With r2SCAN+U, we obtain for MgMo2O4 in Pnma a net magnetic moment μ of 0.00 μB per atom.
Calculations on Hg2Cd in I4/mmm with r2SCAN+rVV10 yield a net magnetic moment μ of 0.00 μB per atom.
With r2SCAN meta-GGA, we obtain for ZrMn6GaSn5 in P-6m2 a net magnetic moment μ of 0.00 μB per atom.
With r2SCAN meta-GGA, we obtain for CuAu-type NbIr a net magnetic moment μ of 0.00 μB per atom.
Calculations on YMg4Ga2 in Cmmm with r2SCAN meta-GGA yield a net magnetic moment μ of 0.00 μB per atom.
Calculations on ThIrSn in P-62m with r2SCAN meta-GGA yield a net magnetic moment μ of 0.00 μB per atom.
With r2SCAN meta-GGA, we obtain for Y8VNi7Bi8 in F-43m a net magnetic moment μ of 0.00 μB per atom.
Calculations on HfTa2AlC2 in P63/mmc with r2SCAN meta-GGA yield a net magnetic moment μ of 0.00 μB per atom.
With r2SCAN meta-GGA, we obtain for CaCu2Ge2 in I4/mmm a net magnetic moment μ of 0.00 μB per atom.
Calculations on Li4TiO4 in Cmcm with r2SCAN meta-GGA yield a net magnetic moment μ of 0.00 μB per atom.
Calculations on Hf2PdSb3 in P-4m2 with r2SCAN meta-GGA yield a net magnetic moment μ of 0.00 μB per atom.
Calculations on BiVO4 in Pbcn with HSE06 hybrid DFT yield a net magnetic moment μ of 0.00 μB per atom.
With HSE06 hybrid DFT, we obtain for CuZn7Ni8O16 in C2/m a net magnetic moment μ of 0.00 μB per atom.
Calculations on NbZn3 in I4/mmm with r2SCAN meta-GGA yield a net magnetic moment μ of 0.00 μB per atom.
With r2SCAN+rVV10, we obtain for YHf2N3 in P-3m1 a net magnetic moment μ of 0.00 μB per atom.
Calculations on CaNi31 in I4/mmm with r2SCAN meta-GGA yield a net magnetic moment μ of 0.68 μB per atom.
Calculations on UHfTa2C4 in R3m with r2SCAN meta-GGA (remark: the magnetic order is undecided) yield a net magnetic moment μ of 0.17 μB per atom.
Calculations on HfZr3C2 in P-3m1 with r2SCAN meta-GGA yield a net magnetic moment μ of 0.00 μB per atom.
With HSE06 hybrid DFT, we obtain for La2TiO5 in Cmcm a net magnetic moment μ of 0.00 μB per atom.
Calculations on YRe2 in P63/mmc with r2SCAN meta-GGA yield a net magnetic moment μ of 0.00 μB per atom.
With r2SCAN+rVV10, we obtain for SrZn2As2 in Pnma a net magnetic moment μ of 0.00 μB per atom.
Calculations on Na2Zn2Mo2O9 in P-3c1 with HSE06 hybrid DFT yield a net magnetic moment μ of 0.00 μB per atom.
Calculations on Cr2SnTeO8 in Cmmm with HSE06 hybrid DFT yield a net magnetic moment μ of 0.00 μB per atom.
With r2SCAN meta-GGA, we obtain for FeTiTe in F-43m a net magnetic moment μ of 0.00 μB per atom.